First-principles data

We ran r2SCAN on rhombohedral AgAu2Y4 [R-3m] and found that its average net Bader charge per Y atom is 1.60 e, its average net Bader charge per Ag atom is -1.34 e and its average net Bader charge per Au atom is -2.52 e.

We ran r2SCAN on monoclinic rubidium dichromate [P2_1/c] and found that its average net Bader charge per Rb atom is 0.91 e, its average net Bader charge per Cr atom is 2.17 e and its average net Bader charge per O atom is -0.88 e.

When monoclinic Al2O7SiSr2 [P2_1] is calculated with r2SCAN, the average net Bader charge per Sr atom is 1.66 e, the average net Bader charge per Al atom is 2.56 e, the average net Bader charge per Si atom is 3.31 e and the average net Bader charge per O atom is -1.68 e.

When Ni2Rh [C2/c] is calculated with r2SCAN, the average net Bader charge per Ni atom is 0.13 e and the average net Bader charge per Rh atom is -0.26 e.

We ran r2SCAN on tetragonal Rh2SiZn2 [P4/mbm] and found that its average net Bader charge per Rh atom is -1.02 e, its average net Bader charge per Zn atom is 0.44 e and its average net Bader charge per Si atom is 1.15 e.

We ran r2SCAN on orthorhombic CoFe3V12 [Pmmm] and found that its average net Bader charge per V atom is 0.50 e, its average net Bader charge per Fe atom is -1.47 e and its average net Bader charge per Co atom is -1.61 e.

When rhombohedral CsF6GaNa2 [R3] is calculated with r2SCAN, the average net Bader charge per Cs atom is 0.92 e, the average net Bader charge per Na atom is 0.91 e, the average net Bader charge per Ga atom is 2.18 e and the average net Bader charge per F atom is -0.82 e.

We ran r2SCAN on monoclinic Rb2CmO3 [C2/m] and found that its average net Bader charge per Rb atom is 0.81 e, its ⟨q_Bader⟩(Cm) is 2.18 e and its average net Bader charge per O atom is -1.27 e.